crystal	symmetry	case	theory	result
As2In5Sb3	C2/m	neutral V_{In} defect (site 3 of 3), 30-atom cell	HSE06	DOS near EF (about ±0.4 eV) 0.383 states/eV per atom
PdSiTi	Pnma	Ag_{Pd} defect, 1 in 8	PBEsol	theoretical HOMO-LUMO gap 0.000 eV